r²SCAN+rVV10 run on C4H7NO6P2S2 (#2) finished: B/G ratio = 1.83, longitudinal speed of sound = 4.72 km/s, v_t = 2.65 km/s, average elastic wave velocity v_m = 2.95 km/s, Debye temperature θ_D = 401 K, κ_min = 1.2 W/mK
DFT (r2SCAN) run on inverse spinel copper(II) gallate (#74) finished: B/G ratio = 2.46, longitudinal speed of sound = 7.03 km/s, v_t = 3.61 km/s, average elastic wave velocity v_m = 4.04 km/s, Debye temperature θ_D = 555 K, κ_min = 1.7 W/mK
DFT (r2SCAN) run on Y3MnNi8 (R3m) (remark: metallic, and in good metals electrons carry most of the heat) finished: B/G ratio = 2.54, longitudinal speed of sound = 5.18 km/s, v_t = 2.63 km/s, average elastic wave velocity v_m = 2.95 km/s, Debye temperature θ_D = 361 K, κ_min = 0.98 W/mK
r²SCAN+U run on Sr3FeTiO7 (I4mm) (remark: metallic, and in good metals electrons carry most of the heat) finished: B/G ratio = 1.71, longitudinal speed of sound = 7.06 km/s, v_t = 4.05 km/s, average elastic wave velocity v_m = 4.50 km/s, Debye temperature θ_D = 574 K, κ_min = 1.5 W/mK
DFT (r2SCAN) run on AgVOF4 (#14) finished: B/G ratio = 2.33, longitudinal speed of sound = 3.06 km/s, v_t = 1.60 km/s, average elastic wave velocity v_m = 1.79 km/s, Debye temperature θ_D = 226 K, κ_min = 0.63 W/mK
DFT (r2SCAN) run on CaSnO3 (calcium stannate) (#63) finished: B/G ratio = 1.91, longitudinal speed of sound = 6.71 km/s, v_t = 3.73 km/s, average elastic wave velocity v_m = 4.15 km/s, Debye temperature θ_D = 537 K, κ_min = 1.5 W/mK; vs experiment: CaSnO3 (orthorhombic, Pnma): longitudinal speed of sound = 6.97 km/s (polycrystal); CaSnO3 (perovskite structure, Pnma): transverse speed of sound = 3.87 km/s (polycrystal)
DFT (r2SCAN) run on BaMg3In2 (#12) (remark: metallic, and in good metals electrons carry most of the heat) finished: B/G ratio = 2.15, longitudinal speed of sound = 3.69 km/s, v_t = 1.98 km/s, average elastic wave velocity v_m = 2.21 km/s, Debye temperature θ_D = 214 K, κ_min = 0.45 W/mK
DFT (r2SCAN) run on Sr7Ge3 (P63mc) finished: B/G ratio = 1.97, longitudinal speed of sound = 3.30 km/s, v_t = 1.82 km/s, average elastic wave velocity v_m = 2.03 km/s, Debye temperature θ_D = 179 K, κ_min = 0.34 W/mK
DFT (r2SCAN) run on Sc3PSe2 (C2/m) (remark: metallic, and in good metals electrons carry most of the heat) finished: B/G ratio = 1.54, longitudinal speed of sound = 6.10 km/s, v_t = 3.60 km/s, average elastic wave velocity v_m = 3.99 km/s, Debye temperature θ_D = 438 K, κ_min = 1.0 W/mK
r²SCAN+rVV10 run on Ag2SbTe2 (P-1) finished: B/G ratio = 2.52, longitudinal speed of sound = 2.69 km/s, v_t = 1.37 km/s, average elastic wave velocity v_m = 1.53 km/s, Debye temperature θ_D = 150 K, κ_min = 0.33 W/mK
DFT (r2SCAN) run on Pd4Ge3Si (#6) (remark: metallic, and in good metals electrons carry most of the heat) finished: B/G ratio = 2.55, longitudinal speed of sound = 4.95 km/s, v_t = 2.51 km/s, average elastic wave velocity v_m = 2.81 km/s, Debye temperature θ_D = 334 K, κ_min = 0.88 W/mK
DFT (r2SCAN) run on Nb4FeGa (#124) (remark: metallic, and in good metals electrons carry most of the heat) finished: B/G ratio = 1.85, longitudinal speed of sound = 6.01 km/s, v_t = 3.37 km/s, average elastic wave velocity v_m = 3.75 km/s, Debye temperature θ_D = 437 K, κ_min = 1.1 W/mK